DFT results

| Compound | Symmetry | Method | Remark | Magnetization M [μB per atom] |
|---|---|---|---|---|
| In31MoO32 | P4mm | r2SCAN meta-GGA | the magnetic order is undecided | 0.0 |
| Os₄ZnAl₆Si | P1, no. 1 | r2SCAN meta-GGA | - | 0.0 |